Simulation summary

a-InGaZnO (In:Ga:Zn = 1:1:4), Ga atom (with a share of the trapped electrons; neighbours O at 1.92, 1.93 and 1.94 Å; nearest metal Zn at 2.49 Å; 1.62 Å from the defect) at an O vacancy holding one H (charge -1; as H on metal; the missing O was bonded to 1 Ga and 2 Zn; nearest metals Ga at 1.6 Å, Zn at 1.7 Å, Zn at 2.3 Å, Zn at 3.1 Å and Zn at 3.2 Å); r2SCAN ΔSCF (remark: not checked against measurements; a learned potential made the glass; metals trap two of the electrons, and in HSE06 such forms are almost never as stable as charge +1; without the cell's charged background, about 0.2 eV higher per unit of positive charge); Ga 2p BE shift vs. mean Ga BE of the defect-free film: -0.41 eV
nickel monoaluminide (NiAl) in Pm-3m, randomly distributed Sn_Al substitutional defects, 25.0 defects per 100 lattice sites, i.e. 50% of the Al sublattice, static lattice, directionally averaged; PBEsol + Kubo-Greenwood (remark: the lattice partly rebuilt itself on relaxing; a cell changed shape, which a film might not allow); ρ_res: 37.6 μΩ-cm; ratio of residual resistivity ρ_0 to defect content: 1.5 μΩ cm per % of sites
wet-etch step in which HCl in water breaks the Ga-N bond of the GaN cluster model Ga(OH)F(H2O)-NHGa(OH)2(H2O), explicit solvation by 3 extra waters, 1 molar etchant in preassociated form, bond from metal to entering group formed first; r2SCAN-D4/SMD//B3LYP-D4 (remark: this method missed its lab check; includes the metal's uptake of water; the metal may hold too few waters; forms with a further bridge, which can be much lower, were left out); ΔG of the reactant complex vs. separated reactants (25 °C): -40.7 kJ mol⁻¹; free energy of the Ga–Cl bond-forming transition state TS1 relative to the isolated reactants at 25 °C: -11.2 kJ mol⁻¹; intermediate free energy referenced to the free reactants (bond not yet broken, entering group other than water bonded to the metal, 25 °C): -44.3 kJ mol⁻¹; G(TS2) − G(separated reactants) for the Ga–N bond-breaking step at 25 °C: 10.8 kJ mol⁻¹; product-complex free energy at 25 °C, referenced to the free reactants: -60.6 kJ mol⁻¹
amorphous InZnO_x (In/Zn = 1/5), Zn atom (bonded to 4 O; 2.92 Å from the defect) at interstitial H (charge +1; as a hydroxyl; nearest metals Zn at 2.3 Å, Zn at 2.3 Å, Zn at 2.6 Å, Zn at 2.6 Å and Zn at 2.7 Å); HSE06 on r2SCAN geometries (remark: such values missed their lab check; a learned potential made the glass); nuclear quadrupole coupling constant C_Q of ⁶⁷Zn: 34.7 MHz
beta-Si3N4 in P63/m, Tc on Si's site, net spin 3 μB at charge -4 and 2 μB at charge -5; DD-r2SCAN (remark: one charge is never the lowest (negative U); an unsure charge correction; such values missed their lab check); structural relaxation energy of the q = -4 state from the atomic positions of the q = -5 state: 0.63 eV; mean number of phonons emitted (Huang–Rhys factor) on relaxing in charge state -4 from the charge -5 geometry: 10; effective harmonic phonon energy of the q = -4 potential energy curve in the -4/-5 configuration coordinate diagram: 50 meV; structural relaxation energy of the q = -5 state from the atomic positions of the q = -4 state: 0.63 eV; mean number of phonons emitted (Huang–Rhys factor) on relaxing in charge state -5 from the charge -4 geometry: 9.8; effective harmonic phonon energy of the q = -5 potential energy curve in the -4/-5 configuration coordinate diagram: 51 meV
a-InGaZnO (In:Ga:Zn = 1:3:6), Zn atom (with a share of the trapped electrons; neighbours O at 1.97, 2.03 and 2.12 Å; nearest metal Zn at 2.53 Å; 1.76 Å from the defect) at an O vacancy holding one H (charge -1; as H on metal; the missing O was bonded to 1 In, 1 Ga and 2 Zn; nearest metals Zn at 1.6 Å, Zn at 1.8 Å, Ga at 2.2 Å, In at 2.3 Å and Zn at 2.6 Å); r²SCAN (remark: a learned potential made the glass; it may ionize in a larger cell; metals trap two of the electrons, and in HSE06 such forms are almost never as stable as charge +1); gain ΔN_s in sphere-integrated s-state occupation, referenced to the same atom in the defect-free system: 0.10
ZnEt2 adsorbed on bare α-Al2O3(1-102), molecularly adsorbed at 0.82 per nm²; r2SCAN+rVV10; sum of the net atomic Bader charges over the adsorbate: -0.08 e; vacuum level shift ΔE_vac due to adsorption: -0.31 eV
silver at the Σ11 (113)[1-10] symmetric tilt boundary of body-centered cubic Mo, replacing the most tightly squeezed molybdenum atom, one solute atom for every 0.99 nm²; r²SCAN (remark: this method missed its lab check); solute binding energy relative to a substitutional site in bulk Mo, negative if bound: -0.57 eV